Q: What does PBEsol give for monoclinic Sc2InGaAl2N6 (C2) (under an applied pressure of 16 GPa)?
A: The longest distance from Ga to its first shell of neighbours is 2.227 Å and the change in volume is -6.267 %.

Task: estimate the MACE-MPA-0 (machine-learned potential) result for a sheet of manganese gallium aluminum sulfide MnGaAlS$_4$ (uniaxial ΔL/L$_0$ = +4.5% along the in-plane direction orthogonal to a shortest lattice vector).
Answer: energy relative to the unstrained cell 8.160 meV/atom and uniaxial stress, positive in tension 3.306 N/m

Task: estimate the PBEsol result for NiCu intermetallic (Pm-3m, no. 221).
Answer: volume 10.8 Å³/atom

Q: What does PET-OMAD-S (machine-learned potential) give for the lutetium tungsten arsenide LuWAs$_3$ (R-3c, no. 167) (under 8 GPa)?
A: The volume is 19.0 Å³/atom.

Q: What does SevenNet-0 (machine-learned potential) give for a sheet of Sb$_2$Se$_3$ (-2% equibiaxial in-plane strain)?
A: The energy relative to the unstrained cell is 2.561 meV/atom and the mean in-plane stress, positive in tension is -0.430 N/m.

Q: What does PBEsol give for the aluminum indium gallium antimonide Al$_2$InGa$_3$Sb$_6$ (P31m, no. 157) (ε$_{biax}$ = +1.2% in the (0001) plane)?
A: The energy relative to the unstrained cell is 2.861 meV/atom and the mean in-plane stress, positive in tension is 1.311 GPa.

Task: estimate the PBE result for ZrSnHf$_2$Si$_4$O$_{16}$ (Immm, no. 71) (ε$_{biax}$ = -2.4% in the (001) plane).
Answer: calculated smallest direct gap 2.297 eV

Task: estimate the revPBE+D3 result for Cd$_3$S$_2$Se (Imm2, no. 44).
Answer: calculated smallest direct gap 1.137 eV

Task: estimate the PBEsol+D3(BJ) result for cubic Laves phase LuAl2 (Fd-3m).
Answer: density of states within about 0.2 eV of the Fermi level 0.619 states/eV per atom, shear modulus (Hill average) 74.56 GPa, Young's modulus (Hill average) 177.6 GPa, elastic constant C11 209.7 GPa, elastic constant C12 38.83 GPa and elastic constant C44 68.09 GPa

Task: estimate the LAK result for a sheet of GeS (remark: doubtful).
Answer: ionization potential 6.84 eV

Q: What does r2SCAN give for Zr2Ti2NbN5 (Immm)?
A: The volume is 10.9 Å³/atom.

Q: What does PBEsol give for the gallium aluminum nitride Ga$_5$Al$_3$N$_8$ (Cm, no. 8) (uniaxial strain ∥ [001]: -1%)?
A: The calculated band gap is 2.64 eV.